First-principles data

methylated a-SiO2 (SiOCH model) with 2.8 Si-CH3 and 1.4 OH per nm², reaction O-H* + TiI4 → O-TiI3* + HI, 1.45 nm² cell, gas at 10 Pa
functional: transition-state theory on ωB97M-V//r2SCAN+rVV10
remark: not checked against measurements; one patch of a glass that a learned potential made; the slab may have a lower form
log10 of the rate constant of desorption of the gaseous product in s⁻¹ (250 °C): 12.7

β-Si3N4(0001) with 6.0 Cl and 6.0 NH per nm², reaction Cl* + SiMe3(NMe2) → NMe2* + SiMe3Cl (SiMe3(NMe2) = (dimethylamino)trimethylsilane), 1.50 nm² cell, gas at 10 Pa
functional: transition-state theory on HSE06-D3(BJ)//r2SCAN+rVV10
remark: not checked against measurements
log10 of the rate constant of desorption of the gaseous product in s⁻¹ (250 °C): 13.0